Computed values

## Zr5Sb3S in P63/mcm
DFT-r2SCAN results
incompressibility: 123 GPa